MACE-MPA-0 (machine-learned potential) predicts that Ti3CuAl2 [P2/m] has an E_form of -0.28 eV/atom.

r2SCAN gives Nb2MoSe2Te4 [P3m1] a N(E) within ~0.4 eV of E_F of 0.593 states/eV per atom.